Calculations on Sr3Pb3Cu3Sn3VS16 (space group R3c) (temperature: 300) with Boltzmann equation in PET-MAD, on a structure that the potential relaxed and DFT didn't yield a κC/(κP + κC) at 300 K (phonon BTE, ML potential) of 47.56 %, a proportion of heat-carrying phonon scattering due to 4-phonon interactions at 300 K (Peierls-Boltzmann equation, machine-learning force field) of 12.2 %, a MFP below which phonons contribute 50% of κ_lat at 300 K (ML potential, BTE) of 32.6 nm, a MLIP lattice thermal conductivity in the a direction at 300 K from the phonon BTE of 0.46 W/m·K, a lattice thermal conductivity κb at 300 K from BTE calculations with an ML potential of 0.46 W/m·K and a c-axis phonon thermal conductivity κph at T = 300 K (Boltzmann transport equation, MLFF) of 0.55 W/m·K.
With Boltzmann equation in PET-MAD, on a structure that the potential relaxed and DFT didn't, we obtain for AgCu3O2 (space group I4132) (temperature: 300) a κC/(κP + κC) at 300 K (phonon BTE, ML potential) of 30.37 %, a proportion of heat-carrying phonon scattering due to 4-phonon interactions at 300 K (Peierls-Boltzmann equation, machine-learning force field) of 18.6 %, a MFP below which phonons contribute 50% of κ_lat at 300 K (ML potential, BTE) of 3.5 nm, a MLIP lattice thermal conductivity in the a direction at 300 K from the phonon BTE of 1.59 W/m·K, a lattice thermal conductivity κb at 300 K from BTE calculations with an ML potential of 1.59 W/m·K and a c-axis phonon thermal conductivity κph at T = 300 K (Boltzmann transport equation, MLFF) of 1.59 W/m·K.
With Boltzmann equation in PET-MAD, on a structure that the potential relaxed and DFT didn't, we obtain for rhombohedral HfTiCoIrSb2 (space group R3m) (temperature: 300) a κC/(κP + κC) at 300 K (phonon BTE, ML potential) of 1.12 %, a proportion of heat-carrying phonon scattering due to 4-phonon interactions at 300 K (Peierls-Boltzmann equation, machine-learning force field) of 3.4 %, a MFP below which phonons contribute 50% of κ_lat at 300 K (ML potential, BTE) of 52.5 nm, a MLIP lattice thermal conductivity in the a direction at 300 K from the phonon BTE of 9.70 W/m·K, a lattice thermal conductivity κb at 300 K from BTE calculations with an ML potential of 9.70 W/m·K and a c-axis phonon thermal conductivity κph at T = 300 K (Boltzmann transport equation, MLFF) of 5.79 W/m·K.
With Boltzmann equation in PET-MAD, on a structure that the potential relaxed and DFT didn't, we obtain for hexagonal magnesium selenide (space group P63/mmc) (temperature: 300) a κC/(κP + κC) at 300 K (phonon BTE, ML potential) of 2.90 %, a proportion of heat-carrying phonon scattering due to 4-phonon interactions at 300 K (Peierls-Boltzmann equation, machine-learning force field) of 8.6 %, a MFP below which phonons contribute 50% of κ_lat at 300 K (ML potential, BTE) of 12.9 nm, a MLIP lattice thermal conductivity in the a direction at 300 K from the phonon BTE of 4.85 W/m·K, a lattice thermal conductivity κb at 300 K from BTE calculations with an ML potential of 4.85 W/m·K and a c-axis phonon thermal conductivity κph at T = 300 K (Boltzmann transport equation, MLFF) of 6.75 W/m·K.